Hf2Si [I4/mcm], +3% uniaxial strain along [100]
functional: SCAN
electronic DOS in a window of about ±0.2 eV centered on the Fermi energy: 0.388 states/eV per atom

TaPt$_{3}$ [Pm-3m, cubic], (110)-plane biaxial strain: +1%
functional: DFT-HSE06
electronic DOS in a window of about ±0.2 eV centered on the Fermi energy: 0.904 states/eV per atom
mean Fermi speed: 3.471 10⁵ m/s

Pt2Si3 [P63/mmc]
functional: OFR2
electronic DOS in a window of about ±0.2 eV centered on the Fermi energy: 0.285 states/eV per atom

MnP-type VS
functional: MGGAC
electronic DOS in a window of about ±0.2 eV centered on the Fermi energy: 0.839 states/eV per atom

FeAgO$_{4}$ [I-4, tetragonal]
functional: MN15-L
electronic DOS in a window of about ±0.2 eV centered on the Fermi energy: 0.406 states/eV per atom
spin polarization near the Fermi level: 52.82 %
largest atomic spin magnetic moment: 1.511 μB

Mo3Ru3Ga2 [R3m]
functional: optB88-vdW
remark: doubtful: the average over energy may be far from the value at the Fermi level itself, and can even change the other way
electronic DOS in a window of about ±0.2 eV centered on the Fermi energy: 0.476 states/eV per atom

YPdGeSi [Cmcm], +1.5% biaxial strain in the (010) plane, other dimensions held
functional: DFT-r2SCAN
electronic DOS in a window of about ±0.2 eV centered on the Fermi energy: 0.287 states/eV per atom
total energy per atom referenced to zero strain: 5.360 meV/atom
average of the two in-plane principal stresses (tension taken as positive): 3.074 GPa

NbIrCo$_{2}$ [Amm2, orthorhombic], uniaxial ε_[010] = +2%, ε$_{⊥}$ = 0
functional: mBEEF
electronic DOS in a window of about ±0.2 eV centered on the Fermi energy: 0.743 states/eV per atom

Y2BiO2 [I4/mmm], at 5 GPa
functional: DFT-HSE06
electronic DOS in a window of about ±0.2 eV centered on the Fermi energy: 0.098 states/eV per atom

orthorhombic CuNi4Nd [#65], +1.5% equibiaxial strain in (001)
functional: DFT-PBEsol
remark: doubtful: the run may have ended in a false, metastable or unconverged electronic or spin state
electronic DOS in a window of about ±0.2 eV centered on the Fermi energy: 2.781 states/eV per atom
spin polarization near the Fermi level: 80.35 %
total energy per atom referenced to zero strain: 12.74 meV/atom

Fe$_{2}$Pd$_{2}$Ni$_{3}$ [C2/m, monoclinic], (001)-plane biaxial strain: -0.8%
functional: SOGGA
electronic DOS in a window of about ±0.2 eV centered on the Fermi energy: 0.956 states/eV per atom
spin polarization near the Fermi level: -70.08 %
largest atomic spin magnetic moment: 2.815 μB

WRh$_{4}$Al$_{3}$ [I4/mmm, tetragonal]
functional: TPSS
electronic DOS in a window of about ±0.2 eV centered on the Fermi energy: 0.886 states/eV per atom

Y$_{2}$GaInN$_{4}$ [Cmmm, orthorhombic], lattice fixed to that of Y$_{2}$ScInN$_{4}$
functional: DFT-PBEsol
electronic DOS in a window of about ±0.2 eV centered on the Fermi energy: 0.030 states/eV per atom

AlB2-type TaB2 [P6/mmm], -0.5% uniaxial strain along [0001]
functional: MVS
electronic DOS in a window of about ±0.2 eV centered on the Fermi energy: 0.348 states/eV per atom
mean Fermi speed: 8.503 10⁵ m/s

Mn$_{2}$B [I4/mcm, tetragonal]
functional: AM05
electronic DOS in a window of about ±0.2 eV centered on the Fermi energy: 0.807 states/eV per atom

Ta$_{6}$PtAl [Pm-3, cubic]
functional: DFT-PBEsol
electronic DOS in a window of about ±0.2 eV centered on the Fermi energy: 1.227 states/eV per atom
Hill shear modulus: 101.9 GPa
Young's modulus (Voigt–Reuss–Hill average): 264.7 GPa
C$_{11}$: 411.2 GPa
C$_{12}$: 123.0 GPa
C$_{44}$: 80.59 GPa

NaTaF$_{3}$ [Imma, orthorhombic], lattice fixed to that of NaVF$_{3}$
functional: DFT (LDA)
remark: doubtful: a missing or small moment may come from starting with too little spin, or none
electronic DOS in a window of about ±0.2 eV centered on the Fermi energy: 1.018 states/eV per atom

Sc$_{3}$TiSn$_{2}$N$_{2}$ [P3m1, trigonal], (0001)-plane biaxial strain: +1.6%
functional: DFT (LDA)
electronic DOS in a window of about ±0.2 eV centered on the Fermi energy: 0.430 states/eV per atom

TiSeTe [P2$_{1}$/m, monoclinic]
functional: optB88-vdW
electronic DOS in a window of about ±0.2 eV centered on the Fermi energy: 0.379 states/eV per atom

Mg$_{2}$PdAl [P4/mmm, tetragonal]
functional: PBEsol+SOC
electronic DOS in a window of about ±0.2 eV centered on the Fermi energy: 0.346 states/eV per atom

CaRhSe3 [Cmcm]
functional: vdW-DF-cx
electronic DOS in a window of about ±0.2 eV centered on the Fermi energy: 0.532 states/eV per atom

Hf$_{2}$TiN [Cmmm, orthorhombic], lattice fixed to that of Hf$_{2}$ZrN
functional: DFT-r2SCAN
electronic DOS in a window of about ±0.2 eV centered on the Fermi energy: 0.568 states/eV per atom
mean Fermi speed: 3.236 10⁵ m/s

CrFe$_{2}$S$_{4}$ [Cm, monoclinic]
functional: DFT-PBEsol
electronic DOS in a window of about ±0.2 eV centered on the Fermi energy: 0.630 states/eV per atom
spin polarization near the Fermi level: 10.09 %
largest atomic spin magnetic moment: 1.236 μB

SbP [C2/m, monoclinic]
functional: DFT-r2SCAN
electronic DOS in a window of about ±0.2 eV centered on the Fermi energy: 0.209 states/eV per atom
mean Fermi speed: 10.53 10⁵ m/s